| compound | case | functional | remark | Ge 3d5/2 BE (vs. E_vac of the adsorbate-free surface, one-point calibration to experiment) [eV] | Ge 3d5/2 CLS relative to the substrate component [eV] |
|---|---|---|---|---|---|
| adsorbate-free Ge(100) with buckled Ge-Ge dimers in a p(2×2) arrangement | surface Ge atom (bonded to 3 Ge, and to N of the adsorbate; 0.6 Å below the adsorbate-free surface's top heavy atom; one of 2 alike) beside intact adsorbed HfCp(NMe2)3, θ = 0.78 nm⁻² | PBEsol ΔSCF on r²SCAN+rVV10 geometries | its lab check passed, but had no case like this; partly dissociated, with a bond stretched by over 18%; a 3p hole stands in for the 3d one | 34.06 | 0.23 |
| Si0.5Ge0.5(100)-(2×1) with the dangling bond of every dimer atom saturated by one H | surface Ge atom (bonded to H, Si and Ge, and to S of the adsorbate; 0.1 Å below the adsorbate-free surface's top heavy atom) beside reacted SF4 (split into F3S (on Ge) and F (on Si)), θ = 0.82 nm⁻² | HSE06 ΔSCF on r²SCAN+rVV10 geometries | its lab check passed, but had no case like this; one random arrangement of the alloy; a 3p hole stands in for the 3d one; other products may be lower | 34.39 | 0.71 |